Computed values

r2SCAN+DMFT at 600 K with J = 0.95 eV and a fixed double counting predicts that Pt<sub>4</sub>Fe<sub>5</sub> (space group I4/mmm, No. 139) (j: 0.95, double counting: fixed, bands: r2scan, kelvin: 600) has a resistivity's change with a tenth of the assumed scattering rate of 4 %, a paramagnet's power factor at 600 K by DMFT of 0.3 μW/(cm K²) and a paramagnet's electronic thermal conductivity at 600 K by DMFT of 16.0 W/(m K).

r2SCAN+DMFT at 600 K with a fixed double counting gives MoFe2 Laves phase (space group P63/mmc) a resistivity's change with a tenth of the assumed scattering rate of 32 % and a paramagnet's electronic thermal conductivity at 600 K by DMFT of 21.1 W/(m K).

r2SCAN+DMFT at 600 K predicts that PdCrO2 (space group R-3m) has a resistivity's change with a tenth of the assumed scattering rate of 81 %.

r2SCAN+DMFT at 600 K with a fixed double counting gives Co<sub>9</sub>Si<sub>4</sub>B<sub>2</sub> (space group I-42m, No. 121) a resistivity's change with a tenth of the assumed scattering rate of 64 %.

r2SCAN+DMFT at 600 K with J = 0.67 eV and a fixed double counting gives RhRuMn<sub>6</sub> (space group P4/mmm, No. 123) (j: 0.67, double counting: fixed, bands: r2scan, kelvin: 600) a resistivity's change with a tenth of the assumed scattering rate of 7 %, a paramagnet's power factor at 600 K by DMFT of 0.0 μW/(cm K²) and a paramagnet's electronic thermal conductivity at 600 K by DMFT of 17.2 W/(m K).

r2SCAN+DMFT at 600 K with a fixed double counting gives Ir<sub>2</sub>Zr<sub>3</sub>Dy (space group Fd-3m, No. 227) (double counting: fixed, bands: r2scan, kelvin: 600) a resistivity's change with a tenth of the assumed scattering rate of 83 %.

r2SCAN+DMFT at 600 K gives RuCaO<sub>4</sub> (space group P-1, No. 2) (double counting: following, bands: r2scan, kelvin: 600) a resistivity's change with a tenth of the assumed scattering rate of 9 %, a paramagnet's power factor at 600 K by DMFT of 0.2 μW/(cm K²) and a paramagnet's electronic thermal conductivity at 600 K by DMFT of 0.7 W/(m K).

r2SCAN+DMFT at 600 K with a fixed double counting predicts that Cu<sub>3</sub>Mn (space group Pm-3m, No. 221) has a resistivity's change with a tenth of the assumed scattering rate of 13 %, a paramagnet's power factor at 600 K by DMFT of 21.2 μW/(cm K²) and a paramagnet's electronic thermal conductivity at 600 K by DMFT of 17.2 W/(m K).

r2SCAN+DMFT at 600 K with a fixed double counting predicts that IrMn<sub>8</sub> (space group I4/mmm, No. 139) has a resistivity's change with a tenth of the assumed scattering rate of 3 %, a paramagnet's power factor at 600 K by DMFT of 0.0 μW/(cm K²) and a paramagnet's electronic thermal conductivity at 600 K by DMFT of 10.2 W/(m K).

r2SCAN+DMFT at 600 K with a fixed double counting predicts that Ga<sub>2</sub>Fe<sub>6</sub>B (space group Fm-3m, No. 225) (double counting: fixed, bands: r2scan, kelvin: 600) has a resistivity's change with a tenth of the assumed scattering rate of 9 %, a paramagnet's power factor at 600 K by DMFT of 0.0 μW/(cm K²) and a paramagnet's electronic thermal conductivity at 600 K by DMFT of 11.6 W/(m K).

r2SCAN+DMFT at 600 K with a fixed double counting predicts that Co<sub>3</sub>Fe<sub>8</sub>TiHo (space group Imm2, No. 44) has a resistivity's change with a tenth of the assumed scattering rate of 6 % and a paramagnet's electronic thermal conductivity at 600 K by DMFT of 14.8 W/(m K).

r2SCAN+DMFT at 600 K predicts that V<sub>6</sub>O<sub>13</sub> (space group C2/m, No. 12) has a resistivity's change with a tenth of the assumed scattering rate of 25 %, a paramagnet's electronic thermal conductivity at 600 K by DMFT of 1.5 W/(m K) and a paramagnet's power factor at 600 K by DMFT of 2.5 μW/(cm K²).

r2SCAN+DMFT at 600 K with a fixed double counting gives Co<sub>21</sub>Ge<sub>2</sub>B<sub>6</sub> (space group Fm-3m, No. 225) a resistivity's change with a tenth of the assumed scattering rate of 43 % and a paramagnet's electronic thermal conductivity at 600 K by DMFT of 17.7 W/(m K).

r2SCAN+DMFT at 600 K with a fixed double counting predicts that full-Heusler TiCo<sub>2</sub>Si has a resistivity's change with a tenth of the assumed scattering rate of 47 %.

r2SCAN+DMFT at 600 K with a fixed double counting predicts that Mn<sub>4</sub>MgDy<sub>3</sub>Si<sub>4</sub> (space group P4mm, No. 99) has a resistivity's change with a tenth of the assumed scattering rate of 4 %, a paramagnet's power factor at 600 K by DMFT of 0.0 μW/(cm K²) and a paramagnet's electronic thermal conductivity at 600 K by DMFT of 6.0 W/(m K).

r2SCAN+DMFT at 600 K with a fixed double counting gives Pd<sub>7</sub>Fe<sub>5</sub> (space group C2/m, No. 12) a resistivity's change with a tenth of the assumed scattering rate of 4 %, a paramagnet's power factor at 600 K by DMFT of 0.1 μW/(cm K²) and a paramagnet's electronic thermal conductivity at 600 K by DMFT of 13.5 W/(m K).

r2SCAN+DMFT at 600 K with a fixed double counting gives Sn<sub>4</sub>Mn<sub>4</sub>La<sub>3</sub> (space group Immm, No. 71) a resistivity's change with a tenth of the assumed scattering rate of 5 %, a paramagnet's power factor at 600 K by DMFT of 0.9 μW/(cm K²) and a paramagnet's electronic thermal conductivity at 600 K by DMFT of 4.7 W/(m K).

r2SCAN+DMFT at 600 K with a fixed double counting predicts that ZnCoMg (space group Imma, No. 74) has a resistivity's change with a tenth of the assumed scattering rate of 55 %.

r2SCAN+DMFT at 600 K with U = 6.2 eV and a fixed double counting predicts that Co<sub>4</sub>Fe<sub>5</sub> (space group I4/mmm, No. 139) (u: 6.2, double counting: fixed, bands: r2scan, kelvin: 600) has a resistivity's change with a tenth of the assumed scattering rate of 8 %, a paramagnet's power factor at 600 K by DMFT of 0.4 μW/(cm K²) and a paramagnet's electronic thermal conductivity at 600 K by DMFT of 18.6 W/(m K).

r2SCAN+DMFT at 600 K with J = 0.3 eV and a fixed double counting gives Ni<sub>5</sub>Fe<sub>3</sub> (space group Cmmm, No. 65) (j: 0.3, double counting: fixed, bands: r2scan, kelvin: 600) a resistivity's change with a tenth of the assumed scattering rate of 54 %.

r2SCAN+DMFT at 600 K with a fixed double counting predicts that SnFeRh<sub>2</sub> (space group I4/mmm, No. 139) has a resistivity's change with a tenth of the assumed scattering rate of 14 %, a paramagnet's power factor at 600 K by DMFT of 0.0 μW/(cm K²) and a paramagnet's electronic thermal conductivity at 600 K by DMFT of 12.4 W/(m K).

r2SCAN+DMFT at 600 K with U = 6.6 eV and a fixed double counting predicts that Fe<sub>5</sub>B<sub>2</sub> (space group C2/c, No. 15) (u: 6.6, double counting: fixed, bands: r2scan, kelvin: 600) has a resistivity's change with a tenth of the assumed scattering rate of 9 %, a paramagnet's power factor at 600 K by DMFT of 0.1 μW/(cm K²) and a paramagnet's electronic thermal conductivity at 600 K by DMFT of 14.4 W/(m K).

r2SCAN+DMFT at 1200 K with a fixed double counting predicts that CoFe<sub>3</sub>B<sub>4</sub> (space group Pm, No. 6) (double counting: fixed, bands: r2scan, kelvin: 1200) has a resistivity's change with a tenth of the assumed scattering rate of 19 %, a paramagnet's power factor at 1200 K by DMFT of 7.7 μW/(cm K²) and a paramagnet's electronic thermal conductivity at 1200 K by DMFT of 16.8 W/(m K).

r2SCAN+DMFT at 600 K gives 4H-RhBaO<sub>3</sub> (space group P6<sub>3</sub>/mmc, No. 194) a resistivity's change with a tenth of the assumed scattering rate of 59 %.

r2SCAN+DMFT at 600 K with a fixed double counting gives MnLuGe<sub>2</sub> (space group Cmmm, No. 65) a resistivity's change with a tenth of the assumed scattering rate of 1 %, a paramagnet's power factor at 600 K by DMFT of 0.3 μW/(cm K²) and a paramagnet's electronic thermal conductivity at 600 K by DMFT of 6.1 W/(m K).

r2SCAN+DMFT at 600 K gives ReYBa<sub>2</sub>O<sub>6</sub> (space group Fm-3m, No. 225) a resistivity's change with a tenth of the assumed scattering rate of 10 %, a paramagnet's electronic thermal conductivity at 600 K by DMFT of 0.5 W/(m K) and a paramagnet's power factor at 600 K by DMFT of 0.2 μW/(cm K²).

r2SCAN+DMFT at 600 K with a fixed double counting predicts that Co<sub>3</sub>W<sub>3</sub>N (space group Fd-3m, No. 227) has a resistivity's change with a tenth of the assumed scattering rate of 54 %.

r2SCAN+DMFT at 600 K with a fixed double counting gives DyFe2Si2 (space group I4/mmm) a resistivity's change with a tenth of the assumed scattering rate of 28 % and a paramagnet's electronic thermal conductivity at 600 K by DMFT of 13.1 W/(m K).

r2SCAN+DMFT at 600 K with J = 1.4 eV and a fixed double counting predicts that Co<sub>15</sub>Ti<sub>2</sub>Y<sub>2</sub> (space group R-3m, No. 166) (j: 1.4, double counting: fixed, bands: r2scan, kelvin: 600) has a resistivity's change with a tenth of the assumed scattering rate of 10 % and a paramagnet's electronic thermal conductivity at 600 K by DMFT of 14.1 W/(m K).

r2SCAN+DMFT at 600 K with a fixed double counting gives CoMn<sub>3</sub>B<sub>4</sub> (space group Pm, No. 6) a resistivity's change with a tenth of the assumed scattering rate of 17 % and a paramagnet's electronic thermal conductivity at 600 K by DMFT of 12.7 W/(m K).

r2SCAN+DMFT at 600 K gives LiBa3Os2O9 (space group P63/mmc) a resistivity's change with a tenth of the assumed scattering rate of 20 % and a paramagnet's electronic thermal conductivity at 600 K by DMFT of 0.7 W/(m K).

r2SCAN+DMFT at 600 K with a fixed double counting gives ScMn4Al8 (space group I4/mmm) a resistivity's change with a tenth of the assumed scattering rate of 53 %.